TiW2N3 (P-62c) by r2SCAN => shear modulus 242 GPa, Young's modulus 598 GPa
CsIrPtSiAs (Imm2) by r2SCAN => energy of formation -0.56 eV per atom
LiCuP6O16 (P1) by HSE06 => theoretical least direct gap 3.29 eV
ZrNbC2 (Fd-3m) by r2SCAN => density 7.16 g/cm³, energy above competing phases -4 meV/atom, cohesive energy 7.68 eV/atom, states at Fermi level 0.30 per eV per atom
V2WS4 (P-1), (101) surface by r2SCAN => surface energy 0.42 J/m²
Ba6Sr4V6O25 (P1) by r2SCAN => energy of formation -3.11 eV per atom
CaF2 (P42/mnm) by r2SCAN => energy of formation -4.16 eV per atom [observed: CaF2 (fluorite, Fm-3m): formation enthalpy -1228 kJ/mol (298.15 K)]
RbClO4 (P21/m) by HSE06 => theoretical least direct gap 7.99 eV
ScTaGe (P4/nmm), (001) surface by r2SCAN => surface energy 1.12 J/m²
Li8Ge2TeSe7 (Pmn21) by r2SCAN+rVV10 => bulk modulus 24 GPa
Al2Te2S (Imm2) by HSE06 => theoretical least direct gap 3.32 eV, theoretical band gap with spin-orbit coupling 2.94 eV
Sc3Si2 (P63mc) by r2SCAN => bulk modulus 90 GPa
CsLiCu2Si4O12 (C2/m) by r2SCAN+U => volume 12.7 Å³ per atom
Ti2FeCo (Fm-3m) by r2SCAN => mean energy of a set of vacancies 1.67 eV
Al2V4O13 (C2/m) by r2SCAN => density 3.69 g/cm³, energy above competing phases 35 meV/atom, cohesive energy 5.99 eV/atom
B2 RhBe by r2SCAN => shear modulus 113 GPa, Young's modulus 291 GPa
α-Si3N4 by HSE06 => energy of formation -1.19 eV per atom [observed: formation enthalpy -828.9 kJ/mol (α)]
SiC (P63) by HSE06 => theoretical least direct gap 3.38 eV, density 3.20 g/cm³, energy above competing phases 39 meV/atom [observed: SiC (4-layer polytype, P63mc): density 3.2 g/cm³ (ceramic, sintered, mixed 4H/6H, powder with 1.69 wt% O); SiC (cubic, F-43m): smallest direct gap 6.0 eV (300 K)]
Ba5In3HfTa3O18 (C2/m) by r2SCANh => volume 14.1 Å³ per atom
PbPdO2 (Imma), (100) surface by r2SCAN => adsorption energy of whole H2 in r2SCAN -0.07 eV
Zr2NbVSi2 (P-4m2), (001) surface by r2SCAN => surface energy 2.17 J/m²
K2TaNbO6 (P4mm), (110) surface by r2SCAN => surface energy 1.16 J/m²
Na2Li2Mg2Sn6B9N9Se16 (P-6m2) by HSEsol => energy of formation -1.00 eV per atom
Ta3VN4 (P-6m2) by r2SCAN => density 13.14 g/cm³, cohesive energy 7.26 eV/atom, states at Fermi level 0.049 per eV per atom